Computed values

| formula | symmetry | system | method | remark | result |
|---|---|---|---|---|---|
| BaPdHgGa | No. 160 | - | DFT-LDA | - | D(E) averaged from about 0.2 eV below to about 0.2 eV above E<sub>F</sub> 0.571 states/eV per atom; avg. Fermi velocity v<sub>F</sub> 5.194 10⁵ m/s |
| InGeP | No. 8 | - | DFT-LDA | - | D(E) averaged from about 0.2 eV below to about 0.2 eV above E<sub>F</sub> 0.439 states/eV per atom; avg. Fermi velocity v<sub>F</sub> 9.497 10⁵ m/s |
| TiW<sub>5</sub>Sb<sub>2</sub> | No. 115 | - | r2SCAN+SOC | - | D(E) averaged from about 0.2 eV below to about 0.2 eV above E<sub>F</sub> 0.508 states/eV per atom |
| HfAg5 | P4/mmm | - | vdW-DF2 | - | D(E) averaged from about 0.2 eV below to about 0.2 eV above E<sub>F</sub> 0.563 states/eV per atom |
| AlW<sub>4</sub> | No. 87 | - | r2SCAN meta-GGA | - | D(E) averaged from about 0.2 eV below to about 0.2 eV above E<sub>F</sub> 0.442 states/eV per atom |
| ordered Zr<sub>2</sub>Ge<sub>0.5</sub>Si<sub>0.5</sub> | No. 97 | (100) biaxial strain, ε = -1.5% | r2SCAN meta-GGA | - | D(E) averaged from about 0.2 eV below to about 0.2 eV above E<sub>F</sub> 0.429 states/eV per atom; E<sub>strain</sub> 7.660 meV/atom; average of the two in-plane principal stresses (tension taken as positive) -4.298 GPa |
| Ti<sub>2</sub>PdAu | No. 225 | lattice fixed to that of Sc<sub>2</sub>PdAu | r2SCAN meta-GGA | - | D(E) averaged from about 0.2 eV below to about 0.2 eV above E<sub>F</sub> 0.981 states/eV per atom; avg. Fermi velocity v<sub>F</sub> 3.408 10⁵ m/s; spin polarization ratio near the Fermi energy 30.79 %; maximum local spin moment 1.091 μB |
| Co<sub>2</sub>Fe<sub>3</sub> | No. 12 | (001) biaxial strain, ε = -1.2% | DFT-LDA | - | D(E) averaged from about 0.2 eV below to about 0.2 eV above E<sub>F</sub> 0.753 states/eV per atom; spin polarization ratio near the Fermi energy -59.85 %; maximum local spin moment 2.664 μB |
| MgLaZn<sub>2</sub>Ge<sub>2</sub> | No. 164 | - | SCAN | - | D(E) averaged from about 0.2 eV below to about 0.2 eV above E<sub>F</sub> 0.305 states/eV per atom |
| Sc<sub>2</sub>PtPd | No. 225 | - | DFT-LDA | - | D(E) averaged from about 0.2 eV below to about 0.2 eV above E<sub>F</sub> 0.676 states/eV per atom; avg. Fermi velocity v<sub>F</sub> 5.615 10⁵ m/s |
| MgScPtAu | No. 216 | lattice fixed to that of MgScPtCu | r2SCAN-L | - | D(E) averaged from about 0.2 eV below to about 0.2 eV above E<sub>F</sub> 0.465 states/eV per atom; avg. Fermi velocity v<sub>F</sub> 8.135 10⁵ m/s |
| RbMoSeO<sub>6</sub> | No. 149 | +1% [11-20] uniaxial strain | r2SCAN meta-GGA | - | D(E) averaged from about 0.2 eV below to about 0.2 eV above E<sub>F</sub> 0.189 states/eV per atom; E<sub>strain</sub> -0.009 meV/atom; longitudinal stress in uniaxial tension (+) or compression (−) 1.012 GPa |
| Hf<sub>3</sub>Zn<sub>2</sub>In | No. 123 | +0.5% [001] uniaxial strain | r2SCAN meta-GGA | - | D(E) averaged from about 0.2 eV below to about 0.2 eV above E<sub>F</sub> 0.718 states/eV per atom; E<sub>strain</sub> 0.008 meV/atom; longitudinal stress in uniaxial tension (+) or compression (−) 0.400 GPa |
| Y5Mg | P-6m2 | on the lattice of Ca5Mg | HSE06 hybrid DFT | - | D(E) averaged from about 0.2 eV below to about 0.2 eV above E<sub>F</sub> 1.546 states/eV per atom |
| RuPt<sub>3</sub> | No. 123 | - | r2SCAN meta-GGA | - | D(E) averaged from about 0.2 eV below to about 0.2 eV above E<sub>F</sub> 1.280 states/eV per atom |
| Cs<sub>3</sub>AgTe | No. 176 | -1.5% [0001] uniaxial strain | r2SCAN+rVV10 | doubtful | D(E) averaged from about 0.2 eV below to about 0.2 eV above E<sub>F</sub> 0.359 states/eV per atom |
| Zr<sub>3</sub>Ti<sub>2</sub>Zn | No. 123 | - | HISS | - | D(E) averaged from about 0.2 eV below to about 0.2 eV above E<sub>F</sub> 0.905 states/eV per atom; polycrystalline shear modulus in the Voigt-Reuss-Hill approximation 42.76 GPa; Hill Young's modulus E<sub>H</sub> 113.3 GPa; C11 181.1 GPa; C12 38.06 GPa; C13 100.1 GPa |
| LuMn<sub>2</sub>Si<sub>2</sub> | No. 139 | - | MVS | - | D(E) averaged from about 0.2 eV below to about 0.2 eV above E<sub>F</sub> 0.600 states/eV per atom; spin polarization ratio near the Fermi energy -13.84 %; maximum local spin moment 2.556 μB |
| TiAuZnSi | No. 47 | - | HSE06 hybrid DFT | - | D(E) averaged from about 0.2 eV below to about 0.2 eV above E<sub>F</sub> 0.287 states/eV per atom; avg. Fermi velocity v<sub>F</sub> 6.829 10⁵ m/s; polycrystalline shear modulus in the Voigt-Reuss-Hill approximation 58.33 GPa; Hill Young's modulus E<sub>H</sub> 153.3 GPa; Poisson's ratio from the Hill-averaged bulk and shear moduli 0.314; aggregate compressional wave velocity V<sub>P</sub> 4.833 km/s |
| Au<sub>3</sub>In | No. 221 | - | r2SCAN meta-GGA | - | D(E) averaged from about 0.2 eV below to about 0.2 eV above E<sub>F</sub> 0.297 states/eV per atom; avg. Fermi velocity v<sub>F</sub> 12.51 10⁵ m/s |
| AgAuSn | No. 166 | - | r2SCAN+rVV10 | - | D(E) averaged from about 0.2 eV below to about 0.2 eV above E<sub>F</sub> 0.295 states/eV per atom |
| Ti<sub>3</sub>Nb<sub>3</sub>Ir<sub>2</sub> | No. 155 | - | r2SCAN meta-GGA | doubtful: the average over energy may be far from the value at the Fermi level itself, and can even change the other way | D(E) averaged from about 0.2 eV below to about 0.2 eV above E<sub>F</sub> 0.702 states/eV per atom |
| ZrRuCoAl | F-43m | - | DFT (PBEsol) | - | D(E) averaged from about 0.2 eV below to about 0.2 eV above E<sub>F</sub> 0.161 states/eV per atom; avg. Fermi velocity v<sub>F</sub> 3.412 10⁵ m/s; polycrystalline shear modulus in the Voigt-Reuss-Hill approximation 97.98 GPa; Hill Young's modulus E<sub>H</sub> 251.9 GPa; C11 334.8 GPa; C12 126.0 GPa |
| CaSc<sub>2</sub>Cu<sub>3</sub> | No. 123 | - | HSE12s | - | D(E) averaged from about 0.2 eV below to about 0.2 eV above E<sub>F</sub> 0.678 states/eV per atom |